Calculated properties

compound	symmetry	functional	result
MgGa6Al5	C2/m	DFT-r2SCAN	4s orbital population per Ga atom (occupied states) 1.2; occupied Ga 4s band centre relative to EF -5.59 eV; 4p orbital population per Ga atom (occupied states) 2.0; occupied Ga 4p band centre relative to EF -4.37 eV; 3p orbital population per Al atom (occupied states) 2.0; occupied Al 3p band centre relative to EF -4.61 eV
Cs2K3CuAs2	P6_3/mmc, No. 194	r²SCAN+rVV10	4s orbital population per As atom (occupied states) 1.8; mean energy of the filled arsenic 4s states measured from the valence band edge -9.35 eV; 4p orbital population per As atom (occupied states) 4.7; mean energy of the filled arsenic 4p states measured from the valence band edge -1.16 eV
ordered YGa1.5Al0.5	Fmmm, No. 69	DFT-r2SCAN	4d orbital population per Y atom (occupied states) 2.0; occupied Y 4d band centre relative to EF -1.93 eV; 4s orbital population per Ga atom (occupied states) 1.0; occupied Ga 4s band centre relative to EF -7.21 eV; 4p orbital population per Ga atom (occupied states) 2.4; occupied Ga 4p band centre relative to EF -2.73 eV
Fe5Ir6Ga	Cmmm	DFT-r2SCAN	3d orbital population per Fe atom (occupied states) 6.4; occupied Fe 3d band centre relative to EF -4.33 eV; 5d orbital population per Ir atom (occupied states) 8.1; occupied Ir 5d band centre relative to EF -3.81 eV; 4s orbital population per Ga atom (occupied states) 1.2; occupied Ga 4s band centre relative to EF -8.57 eV
ordered Zr3In0.25Al0.75	P4/mmm, No. 123	DFT-r2SCAN	3p orbital population per Al atom (occupied states) 2.4; occupied Al 3p band centre relative to EF -2.26 eV
RbK2AlSb2	Ibam	r²SCAN+rVV10	4p orbital population per Rb atom (occupied states) 6.0; mean energy of the filled rubidium 4p states measured from the valence band edge -12.41 eV; 3p orbital population per K atom (occupied states) 6.0; mean energy of the filled potassium 3p states measured from the valence band edge -14.78 eV; 3p orbital population per Al atom (occupied states) 2.0; 5s orbital population per Sb atom (occupied states) 1.6
K3CePu3Se8	R-3m, No. 166	r²SCAN+rVV10	5f orbital population per Pu atom (occupied states) 5.2; occupied Pu 5f band centre relative to EF -1.08 eV; 4p orbital population per Se atom (occupied states) 4.6; occupied Se 4p band centre relative to EF -2.37 eV
Sc6IrGe2	P-62m, No. 189	DFT-r2SCAN	4p orbital population per Ge atom (occupied states) 3.5; occupied Ge 4p band centre relative to EF -2.50 eV
NaLiOsBr6	P-31c, No. 163	r²SCAN+rVV10	5d orbital population per Os atom (occupied states) 6.3; mean energy of the filled osmium 5d states measured from the valence band edge -3.28 eV; 4p orbital population per Br atom (occupied states) 5.4; mean energy of the filled bromine 4p states measured from the valence band edge -2.83 eV
Mn2Co2Ni2InGa	P-4m2	DFT-r2SCAN	4p orbital population per Ga atom (occupied states) 2.8; occupied Ga 4p band centre relative to EF -3.73 eV
Zr4Rh7Si6	Im-3m, No. 229	DFT-r2SCAN	4d orbital population per Zr atom (occupied states) 3.0; occupied Zr 4d band centre relative to EF -3.35 eV; 4d orbital population per Rh atom (occupied states) 8.3; occupied Rh 4d band centre relative to EF -3.73 eV; 3p orbital population per Si atom (occupied states) 2.9; occupied Si 3p band centre relative to EF -4.20 eV
Cs4Cd2PbSn	Amm2, No. 38	DFT-r2SCAN	5p orbital population per Cs atom (occupied states) 6.0; mean energy of the filled cesium 5p states measured from the valence band edge -10.27 eV; 4d orbital population per Cd atom (occupied states) 10; mean energy of the filled cadmium 4d states measured from the valence band edge -8.85 eV; 6s orbital population per Pb atom (occupied states) 1.8; mean energy of the filled lead 6s states measured from the valence band edge -7.88 eV
Sc4MgC2S	P-6m2, No. 187	DFT-r2SCAN	3d orbital population per Sc atom (occupied states) 1.7; occupied Sc 3d band centre relative to EF -2.61 eV; 2p orbital population per C atom (occupied states) 3.6; occupied C 2p band centre relative to EF -2.25 eV; 3p orbital population per S atom (occupied states) 4.8; occupied S 3p band centre relative to EF -4.32 eV
C26H24CuN6O6	P-1	r²SCAN+rVV10	2p orbital population per C atom (occupied states) 2.6; mean energy of the filled carbon 2p states measured from the valence band edge -5.66 eV; 2p orbital population per O atom (occupied states) 4.7; mean energy of the filled oxygen 2p states measured from the valence band edge -3.79 eV
TlBaMoF6	P-31c, No. 163	r²SCAN+U	4d orbital population per Mo atom (occupied states) 3.9; mean energy of the filled molybdenum 4d states measured from the valence band edge -2.55 eV; 2p orbital population per F atom (occupied states) 5.7; mean energy of the filled fluorine 2p states measured from the valence band edge -4.30 eV
La8CoAg2	C2/m, No. 12	DFT-r2SCAN	4d orbital population per Ag atom (occupied states) 9.7; occupied Ag 4d band centre relative to EF -5.31 eV
La3YCu2	Pmc2_1, No. 26	DFT-r2SCAN	5d orbital population per La atom (occupied states) 2.5; occupied La 5d band centre relative to EF -1.42 eV; 4f orbital population per La atom (occupied states) 0.1; occupied La 4f band centre relative to EF -1.18 eV; 4d orbital population per Y atom (occupied states) 1.9; occupied Y 4d band centre relative to EF -1.27 eV
Ti2Rh2Au	P4/mbm, No. 127	DFT-r2SCAN	3d orbital population per Ti atom (occupied states) 2.8; occupied Ti 3d band centre relative to EF -2.33 eV; 4d orbital population per Rh atom (occupied states) 8.3; occupied Rh 4d band centre relative to EF -3.08 eV; 5d orbital population per Au atom (occupied states) 9.6; occupied Au 5d band centre relative to EF -4.74 eV
AcMgON	Pca2_1, No. 29	DFT-r2SCAN	6d orbital population per Ac atom (occupied states) 1.5; mean energy of the filled actinium 6d states measured from the valence band edge -2.30 eV; 5f orbital population per Ac atom (occupied states) 0.4; mean energy of the filled actinium 5f states measured from the valence band edge -2.32 eV; 2p orbital population per O atom (occupied states) 5.3; mean energy of the filled oxygen 2p states measured from the valence band edge -3.50 eV
Tl3Sc2PaS6	C2/m, No. 12	r²SCAN+rVV10	6s orbital population per Tl atom (occupied states) 1.8; occupied Tl 6s band centre relative to EF -6.11 eV; 6p orbital population per Tl atom (occupied states) 1.0; 3d orbital population per Sc atom (occupied states) 1.6; 6d orbital population per Pa atom (occupied states) 2.5; 5f orbital population per Pa atom (occupied states) 1.8
Y3Sc3RuTe2	P-62m, No. 189	DFT-r2SCAN	4d orbital population per Y atom (occupied states) 2.3; occupied Y 4d band centre relative to EF -2.05 eV; 3d orbital population per Sc atom (occupied states) 1.8; occupied Sc 3d band centre relative to EF -1.57 eV; 4d orbital population per Ru atom (occupied states) 7.5; occupied Ru 4d band centre relative to EF -2.39 eV
Sr2CaSnS4	P2/m, No. 10	r²SCAN+rVV10	5s orbital population per Sn atom (occupied states) 1.9; mean energy of the filled tin 5s states measured from the valence band edge -5.08 eV; 5p orbital population per Sn atom (occupied states) 1.6; 3p orbital population per S atom (occupied states) 5.2; mean energy of the filled sulfur 3p states measured from the valence band edge -2.44 eV
C16H4N2S2F6	P-1, No. 2	r²SCAN+rVV10	2p orbital population per C atom (occupied states) 2.5; mean energy of the filled carbon 2p states measured from the valence band edge -5.84 eV; 1s orbital population per H atom (occupied states) 0.7; mean energy of the filled hydrogen 1s states measured from the valence band edge -6.72 eV; 2p orbital population per N atom (occupied states) 3.5; mean energy of the filled nitrogen 2p states measured from the valence band edge -4.13 eV
Ni2VBO6	Pnma, No. 62	r²SCAN+U	3d orbital population per Ni atom (occupied states) 8.2; mean energy of the filled nickel 3d states measured from the valence band edge -2.54 eV; 3d orbital population per V atom (occupied states) 2.9; mean energy of the filled vanadium 3d states measured from the valence band edge -3.83 eV; 2p orbital population per B atom (occupied states) 0.9; mean energy of the filled boron 2p states measured from the valence band edge -5.61 eV